(100) Ga$_2$InN$_3$ surface (Cmc2$_1$), 5.0 Å thick
functional: HSE06@PBE
computed E$_{gap}$: 2.22 eV

Al$_3$As$_4$In (P$\bar{4}$3m)
functional: r²SCAN
computed E$_{gap}$: 1.90 eV

AlN (F-43m), (110) surface, 6.2 Å film
functional: HSE06@PBE
computed E$_{gap}$: 3.78 eV
experiment: bulk AlN (zincblende, F-43m): band gap = 5.34 eV

KLiO$_6$Ta$_2$ (Pmm2)
functional: r²SCAN
computed E$_{gap}$: 2.62 eV